Simulation summary

formula; space group; system; functional; total spin population on the Hf atoms [electrons]; total spin population on the Nb atoms [electrons]; total spin population on the O atoms [electrons]; total spin population on the Zr atoms [electrons]
monoclinic HfO2; P21/c; Nb on Hf's site next to Zr on Hf's site, charge -1, spin 1, about C1 symmetry; r²SCAN on HSE06 geometries; 0.11; 1.43; 0.43; 0.03